Calculated properties

Task: estimate the r²SCAN result for an O atom (neighbours In at 2.08 Å (which has 4 O), In at 2.10 Å (4 O), In at 2.17 Å (5 O); 2.58 Å from the defect) at an O vacancy holding one H (charge +1; as H on metal; the missing O was bonded to 2 In and 1 Ga; nearest metals Ga at 1.7 Å, In at 2.2 Å, In at 2.3 Å, Ga at 3.0 Å and Zn at 3.1 Å) in InGaZnO4 (amorphous, low density, 4.75 g/cm³) (remark: not checked against measurements; a learned potential made the glass; without the cell's charged background, about 0.2 eV higher per unit of positive charge; with the core hole its sign may differ).
Answer: initial-state O 1s binding-energy shift (relative to its element's mean in the defect-free film) 0.30 eV and initial-state O 1s binding-energy shift (relative to the same atom without the defect) 0.50 eV

Q: What does HSE06 ΔSCF on r2SCAN+rVV10 geometries give for a surface Y atom (bonded to 5 O, and to O of the adsorbate; 0.8 Å below the adsorbate-free surface's top heavy atom) beside reacted hexafluoroacetylacetone (enol) (split into C5HF6O2 (on Y) and H (on O)) on bare bixbyite Y2O3(111) (coverage 0.52 per nm²) (remark: its lab check passed, but had no case like this; other products may be lower; less sure for a transition metal in a compound)?
A: The core-level Y 3d5/2 binding-energy shift (relative to the substrate's own line) is 0.50 eV.

Q: What does rev-vdW-DF2 give for the reaction W(CH3)6* → W(CH2)(CH3)5* + H* on Si-terminated tetragonal WSi2(112) precovered with 4.8 CH3 per nm² (1.24 nm² cell) (remark: a lower path, on which other bonds change too, may exist)?
A: The C-H distance in the transition state (breaking bond) is 2.23 Å, the magnitude of the transition state's imaginary frequency (rigid slab) is 408 cm-1, the net Bader charge on the adsorbate in the transition state is -0.71 e and the zero-point correction to the forward barrier is -0.19 eV.

Q: What does PBEsol ΔSCF on r2SCAN+rVV10 geometries give for a C atom (in a molecule with no bond to the surface; bonded to 3 H and Si; one of 6 alike) of intact adsorbed SiMe3(NHSiMe3) on clean Ir(111) surface (coverage 0.98 per nm²) (remark: not checked against measurements; at best metastable, as a reacted form is lower; the hole is probably overscreened in this small cell)?
A: The core-level C 1s binding-energy shift (relative to C bonded to 3 H and Si in gaseous SiMe3(NHSiMe3), after adding the adsorbate-free surface's work function) is -0.20 eV.

Q: What does r2SCAN-D4/SMD//B3LYP-D4 give for Ta–O bond scission in TaO(OH)2-OTaO(OH)2, a molecular model of Ta2O5, via acidic hydrolysis with H3O⁺ in water (6 further explicit waters, etchant at 1 mol/L, hydrolysis) (remark: this method missed its lab check; includes the metal's uptake of water; the metal may hold too few waters; forms with a further bridge, which can be much lower, were left out)?
A: The Gibbs energy of the transition state relative to the separated reactants (Ta-O breaks, 25 °C) is -51.0 kJ/mol and the Gibbs energy of the product complex relative to the separated reactants (25 °C) is -87.2 kJ/mol.

Task: estimate the r²SCAN result for Ta substituting for Al in Ga3AlP4 in No. 215 (an ordered alloy) (remark: this charge state isn't settled).
Answer: Bader charge of the Ta atom (defect charge -1) 1.33 e

Q: What does LAK on r2SCAN geometries give for an O atom (bonded to 3 Ga; 2.60 Å from the defect) at an O vacancy (charge +2; the missing O was bonded to 2 Ga and 1 Zn; nearest metals Zn at 2.1 Å, Ga at 2.1 Å, Ga at 2.5 Å, Ga at 3.1 Å and Ga at 3.7 Å) in amorphous Ga-Zn oxide (Ga:Zn = 1:1) (remark: such values missed their lab check; a learned potential made the glass; includes a lasting rearrangement of the glass)?
A: The quadrupole coupling C_Q of ¹⁷O is 5.13 MHz.

Task: estimate the LDA on r2SCAN+rVV10 geometries result for an unsupported 6-cation-layer ZrO2 (010) slab cleaved from the antipolar Pbca phase (indexed on a 10.1 × 5.3 × 5.1 Å cell, with 5 H2O taken up on each face per 51 Å² cell) (remark: the same calculation in r2SCAN+rVV10 missed its lab check; the bare film is only metastable).
Answer: energy change from the bare film (per H2O taken up, negative if favorable) -1.600 eV

Task: estimate the r²SCAN result for an O atom (bonded to 2 In and 2 Zn; 3.81 Å from the defect) at interstitial H (charge +1; as a hydroxyl; nearest metals Zn at 2.4 Å, Zn at 2.4 Å, Zn at 2.6 Å, In at 2.6 Å and In at 2.9 Å) in amorphous InZnO_x (In/Zn = 1/3) (remark: not checked against measurements; a learned potential made the glass; without the cell's charged background, about 0.2 eV higher per unit of positive charge; with the core hole its sign may differ).
Answer: initial-state O 1s binding-energy shift (relative to its element's mean in the defect-free film) 0.03 eV and initial-state O 1s binding-energy shift (relative to the same atom without the defect) 0.02 eV

Q: What does r²SCAN give for one impact of a neutral 15 eV Ar atom on Mo(110) covered by a half-monolayer O adlayer in threefold hollows, (2×1) periodicity (incident along the normal, on a line that passes 0.97 Å from Mo 0.1 Å below the top and 1.70 Å from Mo at the top, slab at 0 K, at the moment of the greatest force on the projectile) (remark: not checked against measurements; one trajectory, not a mean)?
A: The potential energy (relative to the slab at rest and the projectile far away) is 9.95 eV.

Task: estimate the r²SCAN result for Mg on B's site next to N on B's site in h-BN in P63/mmc (at the measured lattice, charge -1, atom: N with 3 N at 1.39 to 1.52 Å, part of the defect).
Answer: Bader charge of N (ground state) -0.01 e and change in the Bader charge of N (from the perfect crystal) 2.21 e

Task: estimate the HSE06 result for a Si dangling bond (backed by three Si) with added CH3 near the interface of HfO2 on Si(001) (0.6 Å into the Si from interface 1, the upper (001) face of Si against HfO2) (remark: one site in one model; shallow levels aren't counted; a lower structure may be missing; its depth differs with its charge).
Answer: stable charge across the gap of Si 0.00 e

Q: What does rev-vdW-DF2 give for an antiparallel bilayer of GaSe-type AlS on HfS2 in AbC AccA stacking (sites lettered from the bottom, anions in capitals, strained to a common lattice) (remark: not checked against measurements)?
A: The valence band maximum relative to the vacuum above is -6.298 eV and the conduction band minimum relative to the vacuum above is -5.342 eV.

Task: estimate the rev-vdW-DF2 with HSE06 band edges result for P substituting for Bi in Aurivillius-phase strontium bismuth tantalate in No. 36 (with the pure elements as reservoirs) (remark: not checked against measurements).
Answer: formation energy with Fermi level in mid gap -1.59 eV and most stable charge with Fermi level in mid gap 2 e

Q: What does LDA give for antipolar orthorhombic (Pbca) HfO2 with La on 6.25% of the cation sites and Nb on 6.25% of the cation sites (clamped to the polar phase's (001) plane at -2% biaxial strain, in its own lowest orientation, one quasi-random Hf28La2Nb2O64 cell) (remark: not checked against measurements)?
A: The shortest edge of the pseudocubic cell is 4.917 Å, the middle edge of the pseudocubic cell is 5.099 Å and the longest edge of the pseudocubic cell is 5.202 Å.

Task: estimate the rev-vdW-DF2 result for the band of the antisymmetric C-H stretch of CH3 bonded to Si (the higher in wavenumber of 2 such; 2 modes per cell) at the reacting site after the step O-H* + O-SiMe2(NMe2)* → (O)2SiMe2* + HNMe2 (earlier: SiMe2(NMe2)2 binds at O-H and loses NMe2 as HNMe2) on (0001)-oriented α-Al2O3 with a hydroxylated surface (15.3 bridging OH sites/nm²) (1.4 nm² cell) (remark: the product may have lower forms).
Answer: mean length of the stretching bonds 1.098 Å

Q: What does ωB97M-V//ωB97X-D3(BJ) give for the gas-phase dissociation Y(NH2)(NMe2)2⁺ → Y(NH2)(NMe2) + NMe2⁺ (rearranged) (remark: not checked against measurements)?
A: The dissociation energy at 0 K is 2.39 eV.

Q: What does r²SCAN give for an O atom (bonded to 2 In and 2 Zn; 2.72 Å from the defect) at an O vacancy holding one H (charge +1; as H on metal; the missing O was bonded to 2 In and 2 Zn; nearest metals Zn at 1.9 Å, In at 2.2 Å, In at 2.3 Å, Zn at 2.7 Å and In at 3.8 Å) in amorphous InZnO_x (In/Zn = 5/1) (remark: such values missed their lab check; a learned potential made the glass; the sign means little, as η is near 1)?
A: The quadrupole coupling C_Q of ¹⁷O is 0.99 MHz and the field-gradient asymmetry η is 0.94.

Q: What does RPBE ΔSCF on r2SCAN+rVV10 geometries give for an O atom (bonded to C, and to Ta of the surface) of intact adsorbed EtCOOH on bare cubic TaN(100), distorted (coverage 0.65 per nm²) (remark: not checked against measurements; the thin slab distorts; the surface is metastable, as it has a lower form; the slab is probably too thin, so it may be 0.4 eV off; at best metastable, as a reacted form is lower)?
A: The core-level O 1s binding-energy shift (relative to O bonded to C in gaseous EtCOOH, after adding the adsorbate-free surface's work function) is -3.00 eV.

Task: estimate the HSE06 result for Co substituting for Hf in hafnon (hafnium silicate) (charge -2, spin 3/2, about Cs symmetry, nucleus: Co with 6 O at 2.05 to 2.33 Å, part of the defect and with the most spin) (remark: not checked against measurements).
Answer: quadrupole coupling eQVzz/h of ⁵⁹Co -75.0 MHz and field-gradient asymmetry η 0.61

Task: estimate the r2SCAN+rVV10 result for a gain peak (mostly the O-H stretch of hydrogen-bonded OH bonded to two Hf) in the infrared difference spectrum (after less before, reacting groups only, field normal to the surface, 20 cm-1 line width) of the step N-H* + MoO2Cl2 → N-MoO2Cl* + HCl on aminated monoclinic HfO2(001) covered with bridging NH2 (3.8 per nm²) and bridging OH (3.8 per nm²) (1.1 nm² cell) (remark: not checked against measurements; the product may have lower forms).
Answer: infrared intensity gained (per cell, as that of one line of the same height) 1.6 km/mol

Task: estimate the DD-PBE0 on HSE06 geometries result for Si on C's site next to Ti on Si's site in 4H-SiC in P63mc (4H polytype, charge +3, spin 1/2, on the quasi-cubic site of C and the quasi-cubic site of Si, about Cs symmetry, nucleus: Si with 4 C at 1.88 to 1.91 Å, 5.08 Å from the atom with the most spin, mean of 2 alike) (remark: the ground state is unsure; the isotropic part lacks core polarization).
Answer: isotropic ²⁹Si hyperfine coupling a -13.0 MHz and axial ²⁹Si hyperfine coupling b (A∥ = a + 2b) -2.38 MHz

Task: estimate the RPBE on rescaled PBEsol geometries result for the ledge along [0001] on the (10-10)-oriented surface of Co (cobalt) in No. 194 (unreconstructed, terrace ending in a close pair of planes, one layer high, from the vicinal (6-1-50) surface with terraces 13.5 Å wide, second lowest-energy edge termination in PBEsol, whose least coordinated atom is Co with 5 neighbours) (remark: the same calculation in r2SCAN+rVV10 missed its lab check).
Answer: step formation energy per period 902 meV and step formation energy per length 221.9 meV/Å

Q: What does G0W0@ωB97X-D3(BJ)//ωB97X-D3(BJ) give for gaseous OsO2Cl2 (name: dichlorodioxoosmium) (remark: not checked against measurements)?
A: The binding energy of occupied level 13 (counted from the highest, with levels of like energy grouped) is 25.7 eV, the binding energy of occupied level 14 (counted from the highest, with levels of like energy grouped) is 30.1 eV and the binding energy of occupied level 15 (counted from the highest, with levels of like energy grouped) is 31.0 eV.

Task: estimate the HSE06 on r2SCAN geometries result for GaAs:Zr (F-43m, [Zr] = 1.4×10²¹ cm⁻³, 6.25% of the Ga sublattice) (periodic array of neutral dopants, at the undoped r2SCAN lattice, no spin-orbit coupling) (remark: not checked against measurements).
Answer: shift of the valence band edge on doping (aligned at the host's cores) -0.216 eV, spectral weight kept by the valence band edge 90 %, share of the valence band edge on Zr 5.1 %, spin splitting of the valence band edge (minority minus majority) 0.019 eV, shift of the conduction band edge on doping (aligned at the host's cores) 0.127 eV and spectral weight kept by the conduction band edge 87 %

Q: What does PBEsol ΔSCF on r2SCAN+rVV10 geometries give for a C atom (in C2H3O2; bonded to 2 O and C) of reacted acetic acid (split into C2H3O2 (on Al) and H (on O)) on AlN(0001) with three OH and one H2O per four outermost Al atoms, one on each (coverage 1.00 per nm²) (remark: not checked against measurements; the slab has an unscreened polarization field; the surface is metastable, as it has a lower form; other products may be lower; less sure, as electrons probably drifted into a level that the hole pulls down)?
A: The core-level C 1s binding-energy shift (relative to C bonded to 2 O and C in gaseous AcOH) is -1.38 eV.

Q: What does r2SCAN with semicore states give for an O atom (bonded to 3 Ga at 1.86 to 1.91 Å) in amorphous InGaO_x (In/Ga = 1/5) (defect-free, quenched sample 3) (remark: such values missed their lab check; a learned potential made the glass)?
A: The quadrupole coupling C_Q of ¹⁷O is 6.81 MHz.

Task: estimate the r²SCAN result for a Ga atom (bonded to 4 O; 3.67 Å from the defect) at interstitial H (charge +1; as a hydroxyl; nearest metals Ga at 2.3 Å, Ga at 2.6 Å, Ga at 2.7 Å, Ga at 2.7 Å and Ga at 2.9 Å) in amorphous Ga2O3 (remark: such values missed their lab check; a learned potential made the glass; the sign means little, as η is near 1).
Answer: quadrupole coupling C_Q of ⁷¹Ga -20.3 MHz and field-gradient asymmetry η 1

Task: estimate the r²SCAN result for interstitial Al in RhSi in Pnma (remark: not checked against measurements; it pushes an atom of Si off its site).
Answer: solution energy (against bulk Al) 1.86 eV

Q: What does HSE06 give for a germanium vacancy close to the Ge(001)/SiO2 interface (3.4 Å into the Ge from interface 1, at a site bonded to 4 Ge) (remark: one site in one model)?
A: The net spin moment (charge state -1) is 1 μB, the shortest distance across the vacancy, Ge-Ge (charge state -1) is 3.12 Å and the largest Hirshfeld spin of one atom, on Ge (charge state -1) is 0.18 μB.

Q: What does BEEF-vdW on rev-vdW-DF2 geometries give for an ordered monolayer of the phosphonic acid C6H7O3P (R-PO(OH)2 → RPO3* + H2, R = phenyl) on bare Au(111) surface (3.92 molecules per nm², 2 per cell) (remark: this kind of calculation missed its lab check; such changes were mostly too negative; without the herringbone reconstruction)?
A: The change in work function on coating is 0.10 eV.

Q: What does HSE06 on r2SCAN geometries give for an In atom (bonded to 4 O; to 5 O without the defect; 2.34 Å from the defect) at an O vacancy (charge 0; the missing O was bonded to 2 In, 1 Ga and 1 Zn; nearest metals In at 1.8 Å, Zn at 1.9 Å, In at 2.3 Å, Zn at 3.2 Å and Ga at 3.2 Å) in amorphous In-Ga-Zn oxide (In:Ga:Zn = 1:3:2) (remark: such values missed their lab check, which had only other elements; a learned potential made the glass; includes a lasting rearrangement of the glass; the sign means little, as η is near 1)?
A: The quadrupole coupling C_Q of ¹¹⁵In is 246 MHz.